First-principles data

We ran anisotropic Eliashberg theory in PBEsol on tetragonal Re2AlSi2 (space group #139) and found that its critical temperature within the anisotropic Migdal–Eliashberg formalism is 1.2 K. When trigonal SrAuGeH (space group #156) is calculated with anisotropic Eliashberg theory in PBEsol, the critical temperature within the anisotropic Migdal–Eliashberg formalism is 0.3 K. When hexagonal BaCuP (space group #194) is calculated with anisotropic Eliashberg theory in PBEsol, the critical temperature within the anisotropic Migdal–Eliashberg formalism is 0.0 K. When NaCa2 (space group I4/mmm) is calculated with anisotropic Eliashberg theory in PBEsol, the critical temperature within the anisotropic Migdal–Eliashberg formalism is 0.0 K. We ran anisotropic Eliashberg theory in PBEsol on TiNb2Cd (space group F-43m) and found that its critical temperature within the anisotropic Migdal–Eliashberg formalism is 5.3 K. We ran anisotropic Eliashberg theory in PBEsol on orthorhombic CaRhGe2 (space group #63) and found that its critical temperature within the anisotropic Migdal–Eliashberg formalism is 4.0 K. When RbIrAs (space group P4/nmm) is calculated with anisotropic Eliashberg theory in PBEsol, the critical temperature within the anisotropic Migdal–Eliashberg formalism is 0.3 K. We ran anisotropic Eliashberg theory in PBEsol on rhombohedral SrSn2 (space group #166) and found that its critical temperature within the anisotropic Migdal–Eliashberg formalism is 0.0 K. When trigonal NaY2Po3 (space group #164) is calculated with anisotropic Eliashberg theory in PBEsol, the critical temperature within the anisotropic Migdal–Eliashberg formalism is 0.0 K. We ran anisotropic Eliashberg theory in PBEsol on tetragonal LaTh2 (space group #139) and found that its critical temperature within the anisotropic Migdal–Eliashberg formalism is 7.4 K. We ran anisotropic Eliashberg theory in PBEsol on CaCu5-type SrPt5 and found that its critical temperature within the anisotropic Migdal–Eliashberg formalism is 0.0 K. When orthorhombic W3Be2B2 (space group #71) is calculated with anisotropic Eliashberg theory in PBEsol, the critical temperature within the anisotropic Migdal–Eliashberg formalism is 0.7 K. We ran anisotropic Eliashberg theory in PBEsol on rhombohedral BaAg2Zn (space group #166) and found that its critical temperature within the anisotropic Migdal–Eliashberg formalism is 0.4 K. We ran anisotropic Eliashberg theory in PBEsol on La2ScMg (space group Fm-3m) and found that its critical temperature within the anisotropic Migdal–Eliashberg formalism is 2.7 K. We ran anisotropic Eliashberg theory in PBEsol on tetragonal LiZnAl2 (space group #123) and found that its critical temperature within the anisotropic Migdal–Eliashberg formalism is 0.3 K. Experimentally, PdSb (P63/mmc) has a superconducting temperature of 1.5 K (B8_1). We ran anisotropic Eliashberg theory in PBEsol on sudburyite (palladium monoantimonide) (space group #194) and found that its critical temperature within the anisotropic Migdal–Eliashberg formalism is 0.9 K. When tetragonal LaOs2Al2B (space group #123) is calculated with anisotropic Eliashberg theory in PBEsol, the critical temperature within the anisotropic Migdal–Eliashberg formalism is 0.0 K. When half-Heusler MgPtSb (space group #216) is calculated with anisotropic Eliashberg theory in PBEsol, the critical temperature within the anisotropic Migdal–Eliashberg formalism is 0.2 K. We ran anisotropic Eliashberg theory in PBEsol on orthorhombic CaHgIn2 (space group #63) and found that its critical temperature within the anisotropic Migdal–Eliashberg formalism is 1.2 K. When tetragonal Zr2PdH2 (space group #139) is calculated with anisotropic Eliashberg theory in PBEsol, the critical temperature within the anisotropic Migdal–Eliashberg formalism is 2.5 K. We ran anisotropic Eliashberg theory in PBEsol on hexagonal CuAu5 (space group #189) and found that its critical temperature within the anisotropic Migdal–Eliashberg formalism is 0.0 K. We ran anisotropic Eliashberg theory in PBEsol on rhombohedral ErNb3C4 (space group #166) and found that its critical temperature within the anisotropic Migdal–Eliashberg formalism is 18.1 K. When LaRuGe (space group P4/nmm) is calculated with anisotropic Eliashberg theory in PBEsol, the critical temperature within the anisotropic Migdal–Eliashberg formalism is 0.9 K. When tetragonal CaNi2Ge2 (space group #139) is calculated with anisotropic Eliashberg theory in PBEsol, the critical temperature within the anisotropic Migdal–Eliashberg formalism is 0.3 K.